Simulation summary

| crystal | symmetry | functional | result |
|---|---|---|---|
| C4InTi5 | R-3m, #166 | DFT-r2SCAN | bulk modulus K 187 GPa |
| RbMn3Co2In6 | P6/mmm | DFT-r2SCAN | largest local moment 3.86 μB; μ0M 0.00 T; spin polarization ratio at the Fermi energy (absolute value) 0.0 %; energy by which FM order is favored over the best competing order -29 meV per magnetic atom |